According to r²SCAN+rVV10, orthorhombic Ba2InAsSe5 (space group Cmc21, No. 36) has a distance between the nearest arsenic and selenium atoms of 2.40 Å, a distance between the nearest indium and selenium atoms of 2.56 Å and a distance between the nearest barium and selenium atoms of 3.23 Å.

According to r²SCAN+rVV10, orthorhombic NiSBr (space group Pmmn, No. 59) has a distance between the nearest nickel and sulfur atoms of 2.24 Å and a distance between the nearest nickel and bromine atoms of 2.39 Å.

According to r²SCAN+rVV10, trigonal CsSrHoCl6 (space group P312, No. 149) has a distance between the nearest holmium and chlorine atoms of 2.63 Å, a distance between the nearest strontium and chlorine atoms of 2.88 Å and a distance between the nearest cesium and chlorine atoms of 3.43 Å.

According to r²SCAN, rhombohedral Rb2HfW3O12 (space group R-3m, No. 166) has a distance between the nearest tungsten and oxygen atoms of 1.88 Å, a distance between the nearest hafnium and oxygen atoms of 2.06 Å and a distance between the nearest rubidium and oxygen atoms of 3.14 Å.

At the r²SCAN+U level, monoclinic Ca3PuTi4O12 (space group Pm, No. 6) shows a distance between the nearest titanium and oxygen atoms of 1.94 Å, a distance between the nearest calcium and oxygen atoms of 2.34 Å and a distance between the nearest plutonium and oxygen atoms of 2.37 Å.

According to r²SCAN+rVV10, trigonal beryllium selenide (space group P-3m1, No. 164) has a distance between the nearest beryllium and selenium atoms of 2.22 Å.

At the r²SCAN+rVV10 level, rhombohedral Cd3In2S6 (space group R3, No. 146) shows a distance between the nearest cadmium and sulfur atoms of 2.45 Å and a distance between the nearest indium and sulfur atoms of 2.48 Å.

According to r²SCAN, CoPd2Sn4 (space group R-3m) has a distance between the nearest cobalt and palladium atoms of 2.61 Å, a distance between the nearest cobalt and tin atoms of 2.67 Å and a distance between the nearest palladium and tin atoms of 2.67 Å.

According to r²SCAN, tetragonal CsK2PaF8 (space group I-4m2, No. 119) has a distance between the nearest protactinium and fluorine atoms of 2.22 Å, a distance between the nearest potassium and fluorine atoms of 2.75 Å and a distance between the nearest cesium and fluorine atoms of 2.89 Å.

According to r²SCAN, tetragonal YMnRhGe2 (space group I-4m2, No. 119) has a closest Ge–Ge contact distance of 2.48 Å, a distance between the nearest manganese and germanium atoms of 2.49 Å, a distance between the nearest rhodium and germanium atoms of 2.49 Å and a distance between the nearest yttrium and germanium atoms of 3.11 Å.

According to r²SCAN+U, orthorhombic Pb2NpO5 (space group Immm, No. 71) has a distance between the nearest neptunium and oxygen atoms of 2.05 Å and a distance between the nearest lead and oxygen atoms of 2.39 Å.

At the r²SCAN level, Pd3S4 (space group Fd-3m) shows a distance between the nearest palladium and sulfur atoms of 2.35 Å.

According to r²SCAN, CsLa(SeO4)2 (space group P-3) has a distance between the nearest selenium and oxygen atoms of 1.62 Å, a distance between the nearest lanthanum and oxygen atoms of 2.40 Å and a distance between the nearest cesium and oxygen atoms of 3.34 Å.

At the r²SCAN level, La2AuAl (space group P21/m) shows a distance between the nearest gold and aluminum atoms of 2.57 Å, a distance between the nearest lanthanum and gold atoms of 2.98 Å and a distance between the nearest lanthanum and aluminum atoms of 3.16 Å.

According to r²SCAN, tetragonal AcMgTlH (space group P4/nmm, No. 129) has a distance between the nearest actinium and hydrogen atoms of 2.62 Å and a distance between the nearest magnesium and thallium atoms of 2.95 Å.

According to r²SCAN+rVV10, monoclinic Ag2TeI8 (space group C2/m, No. 12) has a distance between the nearest silver and iodine atoms of 2.76 Å, a closest I–I contact distance of 2.76 Å and a distance between the nearest tellurium and iodine atoms of 2.94 Å.

At the r²SCAN+rVV10 level, Rb3Sc3USe8 (space group R-3m) shows a distance between the nearest scandium and selenium atoms of 2.73 Å, a distance between the nearest uranium and selenium atoms of 2.84 Å and a distance between the nearest rubidium and selenium atoms of 3.40 Å.

At the r²SCAN level, hexagonal BaPd2Au3 (space group P6/mmm, No. 191) shows a distance between the nearest palladium and gold atoms of 2.79 Å and a distance between the nearest barium and palladium atoms of 3.26 Å.

According to r²SCAN+rVV10, rhombohedral Sb2Po2Se (space group R-3m, No. 166) has a distance between the nearest antimony and selenium atoms of 3.02 Å and a distance between the nearest antimony and polonium atoms of 3.06 Å.

According to r²SCAN+rVV10, tetragonal Sr2RhPd3Bi4 (space group P-4m2, No. 115) has a distance between the nearest palladium and bismuth atoms of 2.68 Å, a distance between the nearest rhodium and bismuth atoms of 2.73 Å and a distance between the nearest strontium and rhodium atoms of 3.53 Å.

At the r²SCAN+rVV10 level, rhombohedral CsPaAt6 (space group R-3m, No. 166) shows a distance between the nearest protactinium and astatine atoms of 3.03 Å and a distance between the nearest cesium and astatine atoms of 4.21 Å.

According to r²SCAN, orthorhombic KPtPaS3 (space group Cmcm, No. 63) has a distance between the nearest platinum and sulfur atoms of 2.41 Å, a distance between the nearest protactinium and sulfur atoms of 2.70 Å and a distance between the nearest potassium and sulfur atoms of 3.21 Å.

According to r²SCAN, tetragonal Mn2CoAl (space group P4mm, No. 99) has a distance between the nearest cobalt and aluminum atoms of 2.48 Å, a distance between the nearest manganese and cobalt atoms of 2.51 Å and a closest Mn–Mn contact distance of 2.57 Å.

According to r²SCAN, tetragonal Mg3Cu2Zn (space group P4/mmm, No. 123) has a distance between the nearest magnesium and copper atoms of 2.70 Å and a distance between the nearest magnesium and zinc atoms of 2.81 Å.

According to r²SCAN+rVV10, triclinic C20H20Cl4CuN14 (space group P-1, No. 2) has a distance between the nearest copper and chlorine atoms of 2.32 Å.

According to r²SCAN+U+rVV10, monoclinic Ba2NiCl6 (space group P21/c, No. 14) has a distance between the nearest nickel and chlorine atoms of 2.39 Å and a distance between the nearest barium and chlorine atoms of 3.09 Å.

At the r²SCAN level, CaCdSnF6 (space group P312) shows a distance between the nearest cadmium and fluorine atoms of 2.24 Å, a distance between the nearest calcium and fluorine atoms of 2.26 Å and a distance between the nearest tin and fluorine atoms of 2.41 Å.

According to r²SCAN, tetragonal Rb2CaSnO4 (space group I-4, No. 82) has a distance between the nearest tin and oxygen atoms of 1.96 Å, a distance between the nearest calcium and oxygen atoms of 2.22 Å and a distance between the nearest rubidium and oxygen atoms of 2.82 Å.

According to r²SCAN, orthorhombic Mo2Rh5Ir (space group Amm2, No. 38) has a distance between the nearest molybdenum and rhodium atoms of 2.67 Å, a closest Rh–Rh contact distance of 2.68 Å and a distance between the nearest molybdenum and iridium atoms of 2.69 Å.

At the r²SCAN+rVV10 level, monoclinic K2Ce2CrSe6 (space group C2/m, No. 12) shows a distance between the nearest chromium and selenium atoms of 2.61 Å, a distance between the nearest cerium and selenium atoms of 2.89 Å and a distance between the nearest potassium and selenium atoms of 3.26 Å.

According to r²SCAN+rVV10, RbTlThCl6 (space group P-31c) has a distance between the nearest thorium and chlorine atoms of 2.69 Å, a distance between the nearest thallium and chlorine atoms of 3.19 Å and a distance between the nearest rubidium and chlorine atoms of 3.28 Å.

According to r²SCAN, trigonal Rb2Bi2Ga2O7 (space group P-3m1, No. 164) has a distance between the nearest gallium and oxygen atoms of 1.81 Å, a distance between the nearest bismuth and oxygen atoms of 2.06 Å and a distance between the nearest rubidium and oxygen atoms of 3.04 Å.